When β-Na₃PS₄ is calculated with r2SCAN meta-GGA, the E above hull is 6 meV per atom, the E_coh per atom is 3.35 eV per atom and the density is 2.23 g/cm³. Experimentally, it has a density of 2.2 g/cm³ (cubic, approximate value).

When Sr₂Ag₁₇ in R3̄m, No. 166 is calculated with r2SCAN meta-GGA, the Drude plasma frequency is 4.88 eV, the rms Fermi velocity ⟨v_F²⟩^(1/2) is 8.15 ×10⁵ m/s, the resistivity–mean free path product (ρλ) is 17.9 ×10⁻¹⁶ Ω m², the ħω_p,min is 4.69 eV, the maximum plasma frequency is 5.24 eV and the resistivity–mean free path product along the best axis is 16.6 ×10⁻¹⁶ Ω m².

When Sc3ZrTi2N6 in C2/m is calculated with r2SCAN meta-GGA, the worst-axis resistivity scaling figure of merit ρ0 × λ is 11.2 ×10⁻¹⁶ Ω m².

We ran r²SCAN+rVV10 on AuGa5Te8 in C2 and found that its B/G ratio is 1.79, its longitudinal sound velocity vL is 3.27 km/s, its shear-wave speed cs is 1.85 km/s, its mean acoustic wave velocity is 2.06 km/s, its Debye temperature θD is 196 K and its theoretical minimum κL is 0.40 W/m-K.